Calculated properties

B2GP-PLYP-D3(BJ)//ωB97X-D3(BJ) gives the gas-phase ion-pair formation e⁻ + GaMe2(OH) → GaMe2⁺ + OH⁻ + e⁻ (remark: not checked against measurements) a thermochemical threshold at 0 K of 8.82 eV.